Computed values

- Si(111), with one H on each top Si atom, etch step (*Si)SiH2Cl + HF(g) + H2O(g) → *SiH + H2O(g) + SiH2ClF(g) (HF breaking the last Si-Si back bond, with H2O as the proton's relay), 1.15 nm² cell: HSE06-D3(BJ)//r2SCAN+rVV10 with a CCSD(T) cluster correction (remark: r2SCAN+rVV10 missed its lab check on barriers) barrier height ΔE‡ above the adsorbed pre-reaction complex 1.19 eV, ΔE‡ measured from the separated reactants 0.59 eV, reverse activation energy relative to the adsorbed products 2.06 eV, overall barrier height (greatest energy of any state above any preceding one, desorption steps included) 1.29 eV
- gaseous Os(OH)2, name: dihydroxoosmium: ωB97X-D3(BJ) (remark: a ground state's spin is unsure) centre-to-ligand Os–O distance 1.843 Å, θ(O–Os–O) 165 degrees
- NiPdTe (Pnma), crystal structure from r²SCAN, cell edges b, c, a in order of increasing length: r2SCAN+SOC Sharvin conductance per unit area through the (001) plane 0.401 ×10¹⁵ S/m², Sharvin conductance per unit area through the (100) plane 0.375 ×10¹⁵ S/m², Sharvin conductance per unit area through the (010) plane 0.550 ×10¹⁵ S/m², Sharvin conductance per unit area through the (110) plane 0.511 ×10¹⁵ S/m², Sharvin conductance per unit area through the (101) plane 0.388 ×10¹⁵ S/m², Sharvin conductance per unit area through the (011) plane 0.505 ×10¹⁵ S/m²
- the reaction RuH(PF2)* → Ru(PF2)* + H* on Ru(0001): harmonic transition-state theory on RPBE//rev-vdW-DF2 base-10 logarithm of the forward reaction rate constant in s⁻¹ at 200 °C 11.9, base-10 logarithm of the forward reaction rate constant in s⁻¹ at 300 °C 12.1, base-10 logarithm of the forward reaction rate constant in s⁻¹ at 400 °C 12.2, 300 °C reverse rate constant per site at unit coverages, log10(k/s⁻¹) 12.4
- amorphous Ga-Zn oxide (Ga:Zn = 1:1), O atom (bonded to 3 Ga; 3.99 Å from the defect) at interstitial H (charge +1; as a hydroxyl; nearest metals Ga at 2.2 Å, Zn at 2.4 Å, Zn at 2.5 Å, Zn at 2.6 Å and Ga at 2.7 Å): r²SCAN (remark: not checked against measurements; a learned potential made the glass; without the cell's charged background, about 0.2 eV higher per unit of positive charge; with the core hole its sign may differ) O 1s binding energy shift without final-state effects, relative to the O average in the defect-free film -0.22 eV, change in the atom's initial-state O 1s binding energy on introducing the defect 0.05 eV
- SiH<sub>3</sub>Br(a) → SiH<sub>3</sub>(a) + Br(a) on the Si-terminated (10-12) face of TaSi<sub>2</sub>: harmonic transition-state theory on optB88-vdW//rev-vdW-DF2 (remark: the same calculation in rev-vdW-DF2 missed its lab check on barriers; it probably has a faster way to split) base-10 logarithm of the forward reaction rate constant in s⁻¹ at 200 °C 8.4, base-10 logarithm of the forward reaction rate constant in s⁻¹ at 300 °C 9.0, base-10 logarithm of the forward reaction rate constant in s⁻¹ at 400 °C 9.4, 300 °C reverse rate constant per site at unit coverages, log10(k/s⁻¹) 0.5, common logarithm of the reaction probability per molecule striking the surface from the gas at 300 °C -2.9
- the fourth intermediate in the aqueous cleavage of the Ge-O bond of GeF3-OGe(OH)3 (a cluster model of GeO2) by H2O2 (keeping its O-O bond), 3 further explicit waters, etchant at 1 mol/L, associative path; at this point: adduct: ωB97M-V/SMD//B3LYP-D4 Wiberg bond index (WBI) for the Ge-O bond to the departing group 0.41, partial charge on the central Ge from IAO population analysis 1.83 e, IAO charge on the leaving O -0.78 e
- isolated neutral K–Ru diatomic system, minimum-energy electronic state among those found: scalar-relativistic r2SCAN excitation energy from the lowest to the next electron configuration found at 2.4 Å 0.13 eV, excitation energy from the lowest to the next electron configuration found at 2.6 Å 0.11 eV